Calculated properties

When Si2SeCTe5 (P3m1) (at 1 GPa) is calculated with DFT (LDA) (remark: doubtful), the electronic density of states near the Fermi level (within about 0.2 eV) is 0.158 states/eV per atom.